{"compound": "Pt₄Pd", "space_group": "C2/m, monoclinic", "system": "under 8 GPa pressure", "method": "vdW-DF-cx", "volume per atom [Å3/atom]": 14.6}
{"compound": "TiPt2Al5", "space_group": "I4/mmm", "system": "-1.2% uniaxial strain along [100]", "method": "PET-OMAD-S (machine-learned potential)", "volume per atom [Å3/atom]": 14.9}